Computed values

formula & symmetry & system & method & remark & formation energy [eV] \\
\hline
PdPt3Ca2Si4 & C222 & neutral Si self-interstitial, 30-atom cell, from the pure elements & r2SCAN & doubtful & 2.25 \\
MgSc2MoO6 & R3 & neutral Sc-on-Mo antisite, 40-atom cell, from the pure elements & PBEsol & - & -5.38 \\
Hg5Be2Te7 & Cm & neutral Te vacancy (site 1 of 7), 42-atom cell, from the pure elements & WC & doubtful: it includes the strain energy of another functional's geometry & 1.48 \\
ordered CoGe0.625Si0.375 & R3 & neutral Co-on-Ge antisite (site 3 of 3), 32-atom cell, from the pure elements & optPBE-vdW & doubtful: it includes the strain energy of another functional's geometry & 0.77 \\
PtSrBa & P3m1 & neutral Sr vacancy, 27-atom cell, from the pure elements & PET-OMAD-S (machine-learned potential) & - & 2.36 \\
AuPd4Pt3 & C2/m & neutral Au-on-Pt antisite (next to 8 Pd and 4 Pt), 32-atom cell, from the pure elements & PET-OMAD-S (machine-learned potential) & - & 0.06 \\
Ga3AlN4 & I-42m & neutral Al-on-Ga antisite (site 1 of 2), 32-atom cell, from the pure elements & MACE-MPA-0+D3(BJ) (machine-learned potential) & - & -1.83 \\
Ti4NbAl5 & Cm & neutral Ti vacancy (next to 9 Al and 3 Ti), 30-atom cell, from the pure elements & PET-MAD-S 1.6 (machine-learned potential) & - & 1.89 \\
CuZr5Sb3 & P6_3/mcm & neutral Cu vacancy, 36-atom cell, from the pure elements & HSE06 & doubtful: it includes the strain energy of another functional's geometry & 0.90 \\
half-Heusler MnNiSb & - & neutral Sb self-interstitial, 24-atom cell, from the pure elements & PET-OMat-S (machine-learned potential) & - & 2.24 \\
AlIn2AsSb2 & P3m1 & neutral Al-on-Sb antisite (site 2 of 4), 36-atom cell, from the pure elements & SCAN+rVV10 & doubtful: it includes the strain energy of another functional's geometry & 1.49 \\
BiKSSe & R3m & neutral Se-on-S antisite, 28-atom cell, from the pure elements & r2SCAN & - & 0.08 \\
WMo2Al & P42/mmc & neutral O interstitial, 32-atom cell, from the pure elements & r2SCAN & - & 0.23 \\
Sn4Ge4SeTe7 & P1 & neutral Se-on-Te antisite (site 3 of 7), 32-atom cell, from the pure elements & LDA & doubtful: it includes the strain energy of another functional's geometry & -0.07 \\
LaZrNO2 & Pnma & neutral N interstitial, 40-atom cell, from the pure elements & SevenNet-0+D3(BJ) (machine-learned potential) & - & 0.76 \\
A-site-ordered perovskite Cu3V4YO12 & - & neutral O vacancy, 40-atom cell, from the pure elements & r2SCAN & - & 4.08 \\
CuPdP2O7 & C2 & neutral O vacancy (site 4 of 4), 33-atom cell, from the pure elements & PBEsol & not the ground state; doubtful & 3.07 \\
AlMo4W2Ti & R-3m & neutral Al-on-Ti antisite, 32-atom cell, from the pure elements & HSE06 & doubtful: it includes the strain energy of another functional's geometry & 0.74 \\
Al3Pt2La & P6/mmm & neutral Pt vacancy, 36-atom cell, from the pure elements & PBEsol & - & 2.30 \\
La2AgIn3 & P3m1 & neutral In-on-Ag antisite, 36-atom cell, from the pure elements & PET-OMat-S (machine-learned potential) & - & -0.25 \\
Sr6CSeCl6 & P4/mmm & neutral C-on-Cl antisite (site 1 of 3), 28-atom cell, from the pure elements & vdW-DF2 & doubtful: it includes the strain energy of another functional's geometry & 6.81 \\
CaYPd8B2 & P-31m & neutral B-on-Pd antisite (13-fold site), 36-atom cell, from the pure elements & r2SCAN & - & 1.80 \\
YPtAu2 & I-4m2 & neutral Pt-on-Y antisite, 36-atom cell, from the pure elements & PBEsol & - & 3.34 \\
In6GaAs2Sb5 & Cm & neutral Sb-on-As antisite (next to 1 Ga and 3 In), 42-atom cell, from the pure elements & SOGGA & doubtful: it includes the strain energy of another functional's geometry & 0.16 \\
SnGa7Ba2 & P-4m2 & neutral Ga self-interstitial, 30-atom cell, from the pure elements & PBEsol & doubtful: two programs disagree under PBEsol & 2.07 \\
Ir9HfSc2 & P4/mmm & neutral Hf-on-Ir antisite (site 2 of 4), 24-atom cell, from the pure elements & PBEsol & - & -0.70 \\
Pt3ZrMg2 & P4/mmm & neutral Zr-on-Pt antisite (next to 8 Mg and 4 Pt), 24-atom cell, from the pure elements & HSE06 & doubtful: it includes the strain energy of another functional's geometry & 3.16 \\
Al5Cu & P-6m2 & neutral Al vacancy (site 3 of 3), 24-atom cell, Cu-rich & LDA & doubtful: it includes the strain energy of another functional's geometry & 0.76 \\
Lu2GeSiO7 & Cm & neutral O vacancy (site 1 of 5), 33-atom cell, from the pure elements & HSE06 & - & 4.17 \\
Zn7S6Se & Cm & neutral S interstitial, 28-atom cell, from the pure elements & PET-OMAD-S (machine-learned potential) & - & 2.11 \\
Al2Au4ScMg & R-3m & neutral Au vacancy (next to 4 Al, 6 Au, 3 Mg and 1 Sc), 32-atom cell, from the pure elements & SevenNet-l3i5 (machine-learned potential) & - & 0.69 \\
Sn3Au & C2 & neutral Au vacancy (site 2 of 3), 32-atom cell, Sn-rich & r2SCAN & doubtful: it includes the strain energy of another functional's geometry & 0.78 \\